{"formula": "trigonal ordered Mg₀.₅Zn₀.₅S₀.₅Se₀.₅", "sg": "No. 156", "case": "neutral missing Zn atom (next to 3 S and 1 Se), 48-site supercell, all Δμ = 0 relative to the elemental phases", "xc": "PET-MAD-S 1.6 (machine-learned potential)", "formation energy [eV]": 4.22}
{"formula": "Mo2S3Se", "sg": "Pmn21", "case": "neutral S-on-Se antisite, 24-atom cell, from the pure elements", "xc": "PBE+D3(BJ)", "formation energy [eV]": -0.52}
{"formula": "trigonal ZrTe₂ (zirconium ditelluride)", "sg": "No. 164", "case": "neutral missing Zr atom, Zr-rich environment, 27 atoms per supercell", "xc": "PBE+D3(BJ)", "formation energy [eV]": 4.37}
{"formula": "ordered As₂S₁.₅Se₁.₅", "case": "neutral missing Se atom (site 3 of 3) in a sheet, 30-site supercell, all Δμ = 0 relative to the elemental phases", "xc": "RPBE+D3", "remark": "doubtful: it includes the strain energy of another functional's geometry", "formation energy [eV]": 1.04}
{"formula": "trigonal ordered Zr₀.₅Ti₀.₅S₂", "sg": "No. 164", "case": "neutral missing Zr atom, 24-site supercell, all Δμ = 0 relative to the elemental phases", "xc": "SCAN", "remark": "doubtful: it includes the strain energy of another functional's geometry", "formation energy [eV]": 9.28}
{"formula": "rhombohedral TiHfCN", "sg": "No. 160", "case": "neutral missing C atom (next to 6 Ti), 32-site supercell, all Δμ = 0 relative to the elemental phases", "xc": "DFT (PBE)", "remark": "doubtful: it includes the strain energy of another functional's geometry", "formation energy [eV]": 0.98}
{"formula": "tetragonal ordered In₀.₅Ga₀.₂₅Al₀.₂₅As", "sg": "No. 111", "case": "neutral Ga self-interstitial, 32-site supercell, all Δμ = 0 relative to the elemental phases", "xc": "PET-OMat-S (machine-learned potential)", "formation energy [eV]": 1.88}
{"formula": "rock-salt strontium telluride", "sg": "No. 225", "case": "neutral missing Te atom, Te-rich environment, 32 atoms per supercell", "xc": "DFT (PBE)", "formation energy [eV]": 4.07}
{"formula": "cubic Be₄CuZn", "sg": "No. 216", "case": "neutral missing Cu atom, 48-site supercell, all Δμ = 0 relative to the elemental phases", "xc": "SevenNet-l3i5 (machine-learned potential)", "formation energy [eV]": 0.70}
{"formula": "tetragonal ordered Hf₀.₇₅Zr₀.₂₅O₂", "sg": "No. 121", "case": "neutral H interstitial, 24-site supercell, all Δμ = 0 relative to the elemental phases", "xc": "DFT (PBEsol)", "remark": "doubtful: it includes the strain energy of another functional's geometry", "formation energy [eV]": 2.61}
{"formula": "rhombohedral K₄ZnP₂", "sg": "No. 166", "case": "neutral missing Zn atom, 28-site supercell, all Δμ = 0 relative to the elemental phases", "xc": "DFT (PBE)", "formation energy [eV]": 2.84}
{"formula": "orthorhombic ordered PbS₀.₂₅Se₀.₅Te₀.₂₅", "sg": "No. 25", "case": "neutral missing Se atom (site 2 of 2), 32-site supercell, all Δμ = 0 relative to the elemental phases", "xc": "PET-OMat-S (machine-learned potential)", "formation energy [eV]": 2.14}
{"formula": "CdZnSSe", "sg": "R3m", "case": "neutral S vacancy, 28-atom cell, from the pure elements", "xc": "AM05", "remark": "doubtful: it includes the strain energy of another functional's geometry", "formation energy [eV]": 2.28}
{"formula": "monoclinic ordered Sr₀.₅Ca₀.₅ZrAl₄", "sg": "No. 8", "case": "neutral Al self-interstitial, 36-site supercell, all Δμ = 0 relative to the elemental phases", "xc": "DFT (PBE)", "remark": "doubtful: it includes the strain energy of another functional's geometry", "formation energy [eV]": 3.37}
{"formula": "monoclinic MgCd₂Zn₃O₆", "sg": "No. 8", "case": "neutral O self-interstitial, 36-site supercell, all Δμ = 0 relative to the elemental phases", "xc": "SevenNet-0 (machine-learned potential)", "formation energy [eV]": 0.94}
{"formula": "zirconium carbosulfide MAX phase", "case": "neutral missing S atom, 32-site supercell, all Δμ = 0 relative to the elemental phases", "xc": "r2SCAN meta-GGA", "formation energy [eV]": 4.51}
{"formula": "orthorhombic ordered Sn₀.₂₅Si₀.₇₅O₂", "sg": "No. 71", "case": "neutral missing O atom (site 2 of 3), 36-site supercell, all Δμ = 0 relative to the elemental phases", "xc": "DFT (PBEsol)", "formation energy [eV]": 3.86}
{"formula": "tetragonal ordered Ti₃In₀.₅Al₀.₅C", "sg": "No. 123", "case": "neutral In self-interstitial, 30-site supercell, all Δμ = 0 relative to the elemental phases", "xc": "DFT (PBEsol)", "formation energy [eV]": 4.38}
{"formula": "orthorhombic Ta₂O₅ (tantalum pentoxide)", "sg": "No. 65", "case": "neutral missing O atom (site 1 of 3), -1% biaxial (001) strain, 28-atom supercell, Ta-rich conditions", "xc": "r2SCAN meta-GGA", "remark": "doubtful: it includes the strain energy of another functional's geometry", "formation energy [eV]": 1.87}
{"formula": "hexagonal ScTe (scandium monotelluride)", "sg": "No. 194", "case": "neutral Sc self-interstitial, Te-rich environment, 32 atoms per supercell", "xc": "DFT (PBE)", "formation energy [eV]": 4.58}
{"formula": "trigonal ordered Hg₀.₅Zn₀.₅S₀.₅Se₀.₅", "sg": "No. 156", "case": "neutral Zn-on-Hg antisite (site 4 of 4), 48-site supercell, all Δμ = 0 relative to the elemental phases", "xc": "AM05", "remark": "doubtful: it includes the strain energy of another functional's geometry", "formation energy [eV]": -0.98}
{"formula": "trigonal Pt₃Pd₃GeSi₂", "sg": "No. 157", "case": "neutral Si-on-Pd antisite, 27-site supercell, all Δμ = 0 relative to the elemental phases", "xc": "PET-OMAD-S (machine-learned potential)", "formation energy [eV]": 1.20}
{"formula": "cubic YN (yttrium nitride)", "sg": "No. 216", "case": "neutral N self-interstitial, Y-rich environment, 32 atoms per supercell", "xc": "rSCAN", "remark": "doubtful: it includes the strain energy of another functional's geometry", "formation energy [eV]": 5.23}
{"formula": "rhombohedral Si₂CGe", "sg": "No. 160", "case": "neutral Ge-on-Si antisite (4-fold site), 28-site supercell, all Δμ = 0 relative to the elemental phases", "xc": "RPBE", "remark": "doubtful: it includes the strain energy of another functional's geometry", "formation energy [eV]": 0.83}